DFT results

crystal; symmetry; system; theory; remark; root mean square deviation (RMSD) of atomic positions from the lattice sites [angstrom]; largest principal strain against the equal-volume perfect lattice in any cell, good to 2 points [%]
Al3 Sc1; Pm-3m, no. 221; randomly placed Cu atoms on Al sites, defect-to-lattice-site ratio 12.0:100, corresponding to 16% of the aluminum positions; PBEsol; -; 0.08; 0.2
W; Im-3m; randomly placed Ta atoms on W sites, 12.0 per 100 lattice sites; PBEsol; -; 0.02; 0.1
Ru; P6_3/mmc, no. 194; randomly placed Mo atoms on Ru sites, 6.2 defects per 100 lattice sites; PBEsol; -; 0.02; 0.1
Al2 Cu1; I4/mcm, no. 140; randomly placed Ga atoms on Al sites, defect-to-lattice-site ratio 24.8:100, corresponding to 37% of the aluminum positions; PBEsol; -; 0.03; 1.0
Ir; Fm-3m, no. 225; randomly placed Rh atoms on Ir sites, 5.8 defects per 100 lattice sites; PBEsol; -; 0.00; 0.0
Ni1 Si1; Pnma, no. 62; randomly placed Zr atoms on Si sites, defect-to-lattice-site ratio 12.0:100, corresponding to 24% of the silicon positions; PBEsol; "the lattice partly rebuilt itself on relaxing; a cell changed shape, which a film might not allow; not fully relaxed"; 0.81; 9.5